First-principles data

| Compound | Symmetry | System | Method | Remark | Result |
|---|---|---|---|---|---|
| Pb4MnSe2Te3 | I4mm | -2.4% biaxial strain in the (001) plane | WC | not the ground state | net moment 0.50 μB per atom |
| HfV2C2 | R-3m | +3% uniaxial strain along [11-20] | PET-OMAD-S (machine-learned potential) | - | energy relative to the unstrained cell 9.813 meV/atom; uniaxial stress, positive in tension 9.254 GPa |